Relaxed structures from a DFT study of CH adsorbed on Al-terminated θ-CuAl2(001) precovered with 5.5 N per nm²

They can include metastable forms and reference structures, such as a clean host or a free molecule. Learned potentials proposed many of the starting structures, and made any amorphous part.

A slab (Al64CCu24HN8), relaxed in rev-vdW-DF2 with the first 48 atoms held:
98
Lattice="12.0884 0 0 0 12.0884 0 0 0 22.5" pbc="T T F"
Al 3.979 0.957 6
Al 10.023 0.957 6
Al 0.957 2.065 6
Al 7.001 2.065 6
Al 5.088 3.979 6
Al 11.132 3.979 6
Al 2.065 5.088 6
Al 8.11 5.088 6
Al 3.979 7.001 6
Al 10.023 7.001 6
Al 0.957 8.11 6
Al 7.001 8.11 6
Al 5.088 10.023 6
Al 11.132 10.023 6
Al 2.065 11.132 6
Al 8.11 11.132 6
Cu 0 0 7.218
Cu 6.044 0 7.218
Cu 3.022 3.022 7.218
Cu 9.066 3.022 7.218
Cu 0 6.044 7.218
Cu 6.044 6.044 7.218
Cu 3.022 9.066 7.218
Cu 9.066 9.066 7.218
Al 2.065 0.957 8.435
Al 8.11 0.957 8.435
Al 5.088 2.065 8.435
Al 11.132 2.065 8.435
Al 0.957 3.979 8.435
Al 7.001 3.979 8.435
Al 3.979 5.088 8.435
Al 10.023 5.088 8.435
Al 2.065 7.001 8.435
Al 8.11 7.001 8.435
Al 5.088 8.11 8.435
Al 11.132 8.11 8.435
Al 0.957 10.023 8.435
Al 7.001 10.023 8.435
Al 3.979 11.132 8.435
Al 10.023 11.132 8.435
Cu 0 0 9.653
Cu 6.044 0 9.653
Cu 3.022 3.022 9.653
Cu 9.066 3.022 9.653
Cu 0 6.044 9.653
Cu 6.044 6.044 9.653
Cu 3.022 9.066 9.653
Cu 9.066 9.066 9.653
Al 11.266 3.851 10.663
Al 2.103 5.14 10.735
Al 5.118 9.982 10.725
Al 2.159 11.248 10.724
Al 8.072 5.137 10.825
Al 7.025 8.032 10.842
Al 11.168 9.919 10.76
Al 8.149 11.228 10.788
Al 10.148 1.039 10.874
Al 4.103 1.133 10.938
Al 7.078 1.99 10.926
Al 5.119 3.924 10.89
Al 4.058 7.055 10.884
Al 10.008 7.072 10.89
Al 1.037 8.014 10.865
Al 1.075 1.899 10.967
Cu 9.224 3.217 11.991
Cu 11.988 5.904 11.977
Cu 3.001 9.257 12.046
Cu 0.032 11.853 12.091
Cu 6.032 11.948 12.117
Cu 2.903 3.164 12.185
Cu 8.95 9.25 12.165
Cu 6.038 5.835 12.322
Al 3.638 5.239 13.147
Al 6.447 9.629 13.1
Al 0.844 9.776 13.117
Al 3.757 11.342 13.082
Al 9.866 11.377 13.103
Al 7.884 7.108 13.341
Al 0.736 3.749 13.39
Al 7.329 3.912 13.629
Al 4.251 7.842 13.591
Al 7.439 1.003 13.742
Al 1.347 1.091 13.747
Al 4.633 1.939 13.67
Al 10.468 8.248 13.823
N 0.03 5.395 13.934
N 9.256 3.714 13.962
Al 10.251 5.285 14.071
Al 1.151 6.9 14.146
N 9.19 0.637 14.165
Al 10.278 2.119 14.168
N 6.358 2.441 14.183
N 2.969 6.623 14.188
N 0.161 8.454 14.197
N 0.014 2.291 14.252
N 9.395 6.849 14.348
C 3.209 0.673 14.368
H 3.274 0.377 15.434

A slab (Al64CCu24HN8), relaxed in rev-vdW-DF2 with the first 48 atoms held:
98
Lattice="12.0884 0 0 0 12.0884 0 0 0 22.5" pbc="T T F"
Al 3.979 0.957 6
Al 10.023 0.957 6
Al 0.957 2.065 6
Al 7.001 2.065 6
Al 5.088 3.979 6
Al 11.132 3.979 6
Al 2.065 5.088 6
Al 8.11 5.088 6
Al 3.979 7.001 6
Al 10.023 7.001 6
Al 0.957 8.11 6
Al 7.001 8.11 6
Al 5.088 10.023 6
Al 11.132 10.023 6
Al 2.065 11.132 6
Al 8.11 11.132 6
Cu 0 0 7.218
Cu 6.044 0 7.218
Cu 3.022 3.022 7.218
Cu 9.066 3.022 7.218
Cu 0 6.044 7.218
Cu 6.044 6.044 7.218
Cu 3.022 9.066 7.218
Cu 9.066 9.066 7.218
Al 2.065 0.957 8.435
Al 8.11 0.957 8.435
Al 5.088 2.065 8.435
Al 11.132 2.065 8.435
Al 0.957 3.979 8.435
Al 7.001 3.979 8.435
Al 3.979 5.088 8.435
Al 10.023 5.088 8.435
Al 2.065 7.001 8.435
Al 8.11 7.001 8.435
Al 5.088 8.11 8.435
Al 11.132 8.11 8.435
Al 0.957 10.023 8.435
Al 7.001 10.023 8.435
Al 3.979 11.132 8.435
Al 10.023 11.132 8.435
Cu 0 0 9.653
Cu 6.044 0 9.653
Cu 3.022 3.022 9.653
Cu 9.066 3.022 9.653
Cu 0 6.044 9.653
Cu 6.044 6.044 9.653
Cu 3.022 9.066 9.653
Cu 9.066 9.066 9.653
Al 11.189 3.92 10.711
Al 8.147 5.179 10.747
Al 2.119 11.205 10.743
Al 10.11 1.028 10.84
Al 5.109 3.93 10.847
Al 2.104 5.191 10.781
Al 5.127 9.942 10.782
Al 11.187 9.935 10.762
Al 8.135 11.22 10.753
Al 4.062 1.113 10.926
Al 1.038 1.951 10.925
Al 7.013 1.979 10.896
Al 4.117 7.1 10.934
Al 10.088 7.11 10.936
Al 1.033 7.995 10.912
Al 7.093 7.996 10.925
Cu 9.037 3.118 11.952
Cu 11.996 5.92 12.148
Cu 2.994 9.203 12.114
Cu 9.032 9.302 12.127
Cu 12.079 11.948 12.086
Cu 5.978 11.959 12.115
Cu 2.916 3.195 12.156
Cu 6.136 5.795 12.219
Al 0.583 3.824 13.116
Al 3.747 5.269 13.134
Al 0.769 9.921 13.121
Al 6.749 9.893 13.12
Al 3.67 11.364 13.084
Al 9.832 11.445 13.11
Al 9.894 5.375 13.433
Al 7.169 3.93 13.62
Al 7.38 1.043 13.747
Al 1.275 1.244 13.742
Al 4.519 1.986 13.706
Al 1.471 7.269 13.663
Al 7.523 7.264 13.738
Al 4.478 7.939 13.695
Al 10.521 8.128 13.74
N 9.083 3.746 13.861
N 9.148 0.716 14.152
Al 10.193 2.239 14.156
N 6.251 2.439 14.194
N 12.019 2.472 14.2
N 3.166 6.698 14.154
N 9.251 6.886 14.248
N 0.179 8.522 14.165
N 6.179 8.478 14.163
C 3.106 0.708 14.364
H 3.161 0.396 15.425

A slab (Al64CCu24HN8), relaxed in rev-vdW-DF2 with the first 48 atoms held:
98
Lattice="12.0884 0 0 0 12.0884 0 0 0 22.5" pbc="T T F"
Al 3.979 0.957 6
Al 10.023 0.957 6
Al 0.957 2.065 6
Al 7.001 2.065 6
Al 5.088 3.979 6
Al 11.132 3.979 6
Al 2.065 5.088 6
Al 8.11 5.088 6
Al 3.979 7.001 6
Al 10.023 7.001 6
Al 0.957 8.11 6
Al 7.001 8.11 6
Al 5.088 10.023 6
Al 11.132 10.023 6
Al 2.065 11.132 6
Al 8.11 11.132 6
Cu 0 0 7.218
Cu 6.044 0 7.218
Cu 3.022 3.022 7.218
Cu 9.066 3.022 7.218
Cu 0 6.044 7.218
Cu 6.044 6.044 7.218
Cu 3.022 9.066 7.218
Cu 9.066 9.066 7.218
Al 2.065 0.957 8.435
Al 8.11 0.957 8.435
Al 5.088 2.065 8.435
Al 11.132 2.065 8.435
Al 0.957 3.979 8.435
Al 7.001 3.979 8.435
Al 3.979 5.088 8.435
Al 10.023 5.088 8.435
Al 2.065 7.001 8.435
Al 8.11 7.001 8.435
Al 5.088 8.11 8.435
Al 11.132 8.11 8.435
Al 0.957 10.023 8.435
Al 7.001 10.023 8.435
Al 3.979 11.132 8.435
Al 10.023 11.132 8.435
Cu 0 0 9.653
Cu 6.044 0 9.653
Cu 3.022 3.022 9.653
Cu 9.066 3.022 9.653
Cu 0 6.044 9.653
Cu 6.044 6.044 9.653
Cu 3.022 9.066 9.653
Cu 9.066 9.066 9.653
Al 11.171 3.933 10.711
Al 8.166 5.18 10.733
Al 2.11 11.193 10.731
Al 10.095 1.022 10.834
Al 2.106 5.204 10.792
Al 5.128 9.941 10.78
Al 11.198 9.938 10.767
Al 8.121 11.222 10.757
Al 4.041 1.078 10.874
Al 1.015 1.968 10.888
Al 7.003 1.986 10.892
Al 5.104 3.933 10.858
Al 10.101 7.126 10.936
Al 1.043 7.995 10.938
Al 7.099 7.988 10.926
Al 4.139 7.129 10.984
Cu 9.03 3.116 11.955
Cu 2.901 3.193 12.129
Cu 11.985 5.921 12.149
Cu 2.999 9.203 12.15
Cu 9.038 9.301 12.113
Cu 5.936 11.968 12.123
Cu 12.08 11.965 12.088
Cu 6.177 5.79 12.214
Al 0.579 3.809 13.1
Al 3.771 5.243 13.109
Al 6.778 9.924 13.117
Al 0.765 9.963 13.149
Al 3.622 11.418 13.09
Al 9.816 11.444 13.094
Al 9.896 5.363 13.448
Al 7.161 3.907 13.625
Al 1.315 1.234 13.721
Al 4.494 1.979 13.661
Al 1.45 7.321 13.681
Al 7.546 7.285 13.729
Al 4.529 7.952 13.748
Al 10.514 8.134 13.731
Al 7.362 1.021 13.762
N 9.084 3.729 13.87
N 9.137 0.707 14.15
N 3.089 0.8 14.097
Al 10.202 2.219 14.151
N 6.222 2.417 14.194
N 12.041 2.442 14.188
N 6.231 8.519 14.172
N 0.15 8.57 14.176
N 9.262 6.881 14.253
C 3.181 6.645 14.397
H 3.177 6.32 15.453

A slab (Al64Cu24N8), relaxed in rev-vdW-DF2 with the first 48 atoms held:
96
Lattice="12.0884 0 0 0 12.0884 0 0 0 22.5" pbc="T T F"
Al 3.979 0.957 6
Al 10.023 0.957 6
Al 0.957 2.065 6
Al 7.001 2.065 6
Al 5.088 3.979 6
Al 11.132 3.979 6
Al 2.065 5.088 6
Al 8.11 5.088 6
Al 3.979 7.001 6
Al 10.023 7.001 6
Al 0.957 8.11 6
Al 7.001 8.11 6
Al 5.088 10.023 6
Al 11.132 10.023 6
Al 2.065 11.132 6
Al 8.11 11.132 6
Cu 0 0 7.218
Cu 6.044 0 7.218
Cu 3.022 3.022 7.218
Cu 9.066 3.022 7.218
Cu 0 6.044 7.218
Cu 6.044 6.044 7.218
Cu 3.022 9.066 7.218
Cu 9.066 9.066 7.218
Al 2.065 0.957 8.435
Al 8.11 0.957 8.435
Al 5.088 2.065 8.435
Al 11.132 2.065 8.435
Al 0.957 3.979 8.435
Al 7.001 3.979 8.435
Al 3.979 5.088 8.435
Al 10.023 5.088 8.435
Al 2.065 7.001 8.435
Al 8.11 7.001 8.435
Al 5.088 8.11 8.435
Al 11.132 8.11 8.435
Al 0.957 10.023 8.435
Al 7.001 10.023 8.435
Al 3.979 11.132 8.435
Al 10.023 11.132 8.435
Cu 0 0 9.653
Cu 6.044 0 9.653
Cu 3.022 3.022 9.653
Cu 9.066 3.022 9.653
Cu 0 6.044 9.653
Cu 6.044 6.044 9.653
Cu 3.022 9.066 9.653
Cu 9.066 9.066 9.653
Al 11.266 3.88 10.654
Al 2.112 5.115 10.748
Al 11.18 9.859 10.736
Al 5.139 9.991 10.73
Al 2.095 11.189 10.708
Al 3.997 1.027 10.824
Al 5.128 3.954 10.807
Al 8.084 5.143 10.835
Al 7.042 8.033 10.844
Al 8.111 11.229 10.829
Al 10.118 1.028 10.865
Al 1.025 1.943 10.9
Al 7.069 2.005 10.889
Al 4.056 7.047 10.874
Al 10.023 7.067 10.901
Al 1.077 7.993 10.881
Cu 9.278 3.231 11.989
Cu 12.039 5.904 11.984
Cu 12.031 11.798 12.034
Cu 3.069 9.272 12.069
Cu 2.896 3.086 12.233
Cu 8.971 9.258 12.162
Cu 5.943 12.023 12.193
Cu 6.052 5.873 12.322
Al 5.104 2.292 13.086
Al 3.648 5.221 13.131
Al 6.454 9.645 13.095
Al 0.898 9.79 13.108
Al 9.87 11.374 13.132
Al 3.474 11.594 13.1
Al 7.934 7.127 13.337
Al 0.827 3.749 13.474
Al 1.225 1.012 13.608
Al 4.321 7.8 13.581
Al 7.513 4.061 13.674
Al 7.5 1.05 13.765
Al 10.514 8.302 13.833
N 0.116 5.411 13.95
N 9.388 3.76 13.964
Al 10.349 5.336 14.073
Al 1.214 6.93 14.141
N 9.232 0.656 14.192
Al 10.326 2.134 14.182
N 6.557 2.584 14.168
N 3.021 6.609 14.19
N 0.212 8.48 14.199
N 0.06 2.283 14.276
N 9.456 6.882 14.339
